First-principles data

| Compound | Symmetry | Method | Remark | Result |
|---|---|---|---|---|
| ordered K0.5Na0.5CaGd2AlTiO8 | Cmm2 | r2SCAN meta-GGA | the magnetic order is undecided | maximum local magnetic moment 6.85 μB; μ0M 0.00 T; E(lowest non-FM order) − E(FM) -2 meV per magnetic atom |
| Ca6AlSi2 | Pnma | r2SCAN meta-GGA | - | maximum local magnetic moment 0.12 μB; μ0M 0.00 T |
| Sc10Nb6C15 | Im-3m | r2SCAN meta-GGA | - | maximum local magnetic moment 0.02 μB; μ0M 0.02 T; Fermi-level spin polarization magnitude 16 % |
| Bi10MnTe7 | P3m1 | r2SCAN+rVV10 | the magnetic order is undecided | maximum local magnetic moment 4.50 μB; μ0M 0.10 T; Fermi-level spin polarization magnitude 11 %; E(lowest non-FM order) − E(FM) 0.0 meV per magnetic atom |
| Co5Zn2GaSi2 | P4mm | r2SCAN meta-GGA | - | maximum local magnetic moment 0.67 μB; μ0M 0.00 T; Fermi-level spin polarization magnitude 0.00 %; E(lowest non-FM order) − E(FM) -13 meV per magnetic atom |
| Ti5Se4 | I4/m | r2SCAN meta-GGA | the magnetic order is undecided | maximum local magnetic moment 0.64 μB; μ0M 0.00 T; Fermi-level spin polarization magnitude 0.00 %; E(lowest non-FM order) − E(FM) -4 meV per magnetic atom |
| Ni(HF2)3 | P-1 | r2SCAN+U | the magnetic order is undecided | maximum local magnetic moment 0.91 μB; μ0M 0.00 T; E(lowest non-FM order) − E(FM) 0.0 meV per magnetic atom |
| Mg4MnO5 | I4/m | r2SCAN+U | - | maximum local magnetic moment 4.17 μB; μ0M 0.00 T; E(lowest non-FM order) − E(FM) -23 meV per magnetic atom |
| KBa2Pu2O6F | Cmc21 | r2SCAN+rVV10 | the magnetic order is undecided | maximum local magnetic moment 3.52 μB; μ0M 0.00 T; E(lowest non-FM order) − E(FM) -1 meV per magnetic atom |
| Zn16ReP7N24 | P1 | r2SCANh | the magnetic order is undecided | maximum local magnetic moment 0.64 μB; μ0M 0.05 T |
| GdSc22AlTe12S24 | Pmm2 | r2SCAN+rVV10 | the magnetic order is undecided | maximum local magnetic moment 6.96 μB; μ0M 0.05 T; E(lowest non-FM order) − E(FM) 0.0 meV per magnetic atom |
| FeCo3Pt2 | Cmmm | r2SCAN meta-GGA | - | maximum local magnetic moment 3.18 μB; μ0M 1.47 T; Fermi-level spin polarization magnitude 61 %; E(lowest non-FM order) − E(FM) 64 meV per magnetic atom |
| vanadium dioxide (VO2) | P21/c | r2SCAN+rVV10 | - | maximum local magnetic moment 0.80 μB; μ0M 0.36 T; E(lowest non-FM order) − E(FM) 16 meV per magnetic atom |
| Bi7Ni4AsO24 | Cmme | r2SCAN+U | the magnetic order is undecided | maximum local magnetic moment 1.69 μB; μ0M 0.00 T; Fermi-level spin polarization magnitude 0.00 %; E(lowest non-FM order) − E(FM) -10.6 meV per magnetic atom |
| Y11CuW12O48 | P1 | r2SCAN+U | the magnetic order is undecided | maximum local magnetic moment 0.61 μB; μ0M 0.13 T; E(lowest non-FM order) − E(FM) -8 meV per magnetic atom |
| In2Rh2O7 | Fd-3m | r2SCAN meta-GGA | - | maximum local magnetic moment 0.53 μB; μ0M 0.19 T; Fermi-level spin polarization magnitude 100 %; E(lowest non-FM order) − E(FM) 27 meV per magnetic atom |